DFT results

1. ZrOsP (P31m): RPBE (remark: doubtful: the average over energy may be far from the value at the Fermi level itself, and can even change the other way) density of states within about 0.4 eV of the Fermi energy 0.473 states/eV per atom
2. h-ZrRuP, As dopant on a P site (AsP) (next to 3 Ru and 6 Zr), 16.7% As: MS2 density of states within about 0.4 eV of the Fermi energy 0.497 states/eV per atom
3. MgZn (P63/mmc), neutral Zn vacancy, 36-atom cell: RPBE density of states within about 0.4 eV of the Fermi energy 0.290 states/eV per atom
4. TaNbN$_{2}$ (Imm2), B dopant on a N site (BN) (next to 4 Nb and 2 Ta), 5% B: DFT (PBE) (remark: doubtful) density of states within about 0.4 eV of the Fermi energy 0.222 states/eV per atom
5. cubic Laves phase LaPt$_{2}$: PW91 density of states within about 0.4 eV of the Fermi energy 0.499 states/eV per atom
6. IrCuAl$_{2}$ (Pmmm), Si dopant on an Al site (SiAl), under -3% of biaxial strain in the (100) plane, 12.5% Si: DFT (PBE) density of states within about 0.4 eV of the Fermi energy 0.347 states/eV per atom
7. Ta3Al5 (P4/mmm), neutral Ta vacancy (site 3 of 3), 32-atom cell: DFT (PBE) density of states within about 0.4 eV of the Fermi energy 0.385 states/eV per atom
8. body-centered cubic Nb: LAK density of states within about 0.4 eV of the Fermi energy 1.401 states/eV per atom
9. W2HfMoS4Se4 (Pm): DFT-LDA (remark: doubtful) density of states within about 0.4 eV of the Fermi energy 0.321 states/eV per atom
10. L12 NbRu$_{3}$, neutral Ru-site vacancy (VRu), 32-atom cell: WC density of states within about 0.4 eV of the Fermi energy 1.119 states/eV per atom
11. Ta$_{3}$AlCN$_{3}$ (Pmm2): DFT (PBEsol) density of states within about 0.4 eV of the Fermi energy 0.284 states/eV per atom
12. rock-salt TiN (Fm-3m), S substituting for N, 1 in 16: DFT (PBE) density of states within about 0.4 eV of the Fermi energy 0.410 states/eV per atom
13. Mg$_{4}$PbP$_{2}$As$_{2}$ (P4/mmm), neutral interstitial F atom (F$_\text{i}$), 36-atom cell: DFT (PBEsol) (remark: doubtful) density of states within about 0.4 eV of the Fermi energy 0.509 states/eV per atom
14. WGeSi (Cmcm), As dopant on a Si site (AsSi), 1 in 12: r2SCAN meta-GGA density of states within about 0.4 eV of the Fermi energy 0.187 states/eV per atom
15. Ta$_{4}$CN$_{2}$ (I4/mmm): TPSS density of states within about 0.4 eV of the Fermi energy 0.420 states/eV per atom
16. NbWAl$_{6}$ (Cmmm), neutral Al on the Nb site (AlNb), 32-atom cell: r2SCAN meta-GGA density of states within about 0.4 eV of the Fermi energy 0.316 states/eV per atom
17. Mg2InB6 (Cmmm): r2SCAN meta-GGA density of states within about 0.4 eV of the Fermi energy 0.160 states/eV per atom
18. cubic CoSe2 (Pa-3): DFT (PBE) density of states within about 0.4 eV of the Fermi energy 0.584 states/eV per atom, spin polarization around the Fermi energy 13.06 %, maximum spin magnetic moment on a single atom 0.711 μB
19. Mg$_{3}$Pt$_{2}$Al (Fd-3m), Au dopant on a Pt site (AuPt), 1 in 8: DFT (PBEsol) density of states within about 0.4 eV of the Fermi energy 0.364 states/eV per atom
20. stannite Cu2MnSnS4 (I-42m), Mg substituting for Cu, 12.5% Mg: PW91 density of states within about 0.4 eV of the Fermi energy 0.163 states/eV per atom, spin polarization around the Fermi energy -32.67 %, total magnetic moment per cell 19.04 μB, maximum spin magnetic moment on a single atom 4.205 μB
21. Si4CGe3 (R3m), neutral C-on-Si antisite (site 2 of 4), 32-atom cell: DFT (PBEsol) density of states within about 0.4 eV of the Fermi energy 0.115 states/eV per atom
22. In$_{2}$GaP$_{2}$Bi (P3m1), under -1% of biaxial strain in the (0001) plane (on the ordered crystal's own axes): LDA (VWN) density of states within about 0.4 eV of the Fermi energy 0.078 states/eV per atom
23. In$_{3}$Sb (Pm-3m), neutral interstitial O atom (O$_\text{i}$), 32-atom cell: DFT-LDA density of states within about 0.4 eV of the Fermi energy 0.452 states/eV per atom
24. MgGa3 (P63/mmc): r2SCAN meta-GGA (remark: doubtful) density of states within about 0.4 eV of the Fermi energy 0.420 states/eV per atom